{"compound": "hydroxylated MgO(111), with 13.1 bridging OH per nm²", "system": "Br atom (no bond to the surface; accepting 3 H bonds from O) of reacted HBr (split into Br (with no bond to the surface) and H (on O)), coverage 1.09 per nm²", "method": "r²SCAN+rVV10", "remark": "other products may be lower", "minimum H-to-acceptor distance in H-bonds accepted from oxygen donors [Å]": 1.99, "z − z(top heavy atom of the adsorbate-free surface) [Å]": 2.8}